Calculated properties

[SCAN] MgZnSc4O8 [F-43m]: calculated E_gap = 4.21 eV
[GGA-PBEsol] Sc2TaNbO8 [P2], +1.2% [100] uniaxial strain: unit-cell edge length a = 4.866 angstrom, cell parameter along the b axis = 5.641 angstrom, unit-cell parameter c = 5.069 angstrom, mass density = 5.871 g/cm^3, mean nearest-neighbour (NN) spacing = 1.949 angstrom, smallest first-neighbour distance of tantalum = 1.902 angstrom
[r2SCAN+rVV10] Ga5InN6 [P3m1], -1% biaxial strain in the (0001) plane: average electron effective mass = 0.17 m₀
[r²SCAN] BaSnZr2O6 [Pmm2] (remark: doubtful): harmonic average of the effective mass of holes over crystal directions = 2.056 m₀